## near-interface Ge dangling bond with three Ge–Si back bonds in the SiO2/unstrained Si0.75Ge0.25(001) system, 0.5 Å into the Si0.75Ge0.25 from interface 2, total charge +1, reaction: Ge-H + H in a bond of the channel → bare Ge + H2
r2SCAN + harmonic transition-state theory results
remark: one path at one site in one model; may include a change elsewhere in the stack; the reactants have a lower arrangement; only H's modes are counted; no tunnelling; the same calculation in HSE06 missed its lab check
kf,H/kf,D at 125 °C: 2.5
kf,H/kf,D at 400 °C: 1.8

## V_O near the Al2SiO5/GaN(0001) interface, 0.8 Å into the amorphous Al2SiO5 from interface 1, the Ga face, (0001), of GaN against Al2SiO5, total charge 0, reaction: the O vacancy + H2 → 2 H on its cations
r2SCAN + harmonic transition-state theory results
remark: one path at one site in one model; the reactants have a lower arrangement; only H's modes are counted, with one too many at the saddle; no tunnelling; not checked against measurements
kf,H/kf,D at 125 °C: 2.2
kf,H/kf,D at 400 °C: 1.7

## germanium dangling bond with two Si back-bonds and one Ge back-bond near the SiO2/Si0.5Ge0.5(001) interface, Si0.5Ge0.5 relaxed, 0.5 Å into the Si0.5Ge0.5 from interface 2, total charge 0, reaction: Ge-H → H in one of that atom's back bonds
r2SCAN + harmonic transition-state theory results
remark: one path at one site in one model; only H's modes are counted, with one too many at the saddle; no tunnelling; the same calculation in HSE06 missed its lab check
kf,H/kf,D at 125 °C: 1.3
kf,H/kf,D at 400 °C: 1.1

## missing O atom near the interface of a SiO2 film on Si(110), 2.6 Å into the amorphous SiO2 from interface 1, total charge 0, reaction: Si-Si + H2 → Si-H + H-Si
r2SCAN + harmonic transition-state theory results
remark: one path at one site in one model; may include a change elsewhere in the stack; only H's modes are counted; no tunnelling; not checked against measurements
kf,H/kf,D at 125 °C: 2.0
kf,H/kf,D at 400 °C: 2.0
KIE (kH/kD) of the reverse reaction at 125 °C: 2.9
KIE (kH/kD) of the reverse reaction at 400 °C: 2.0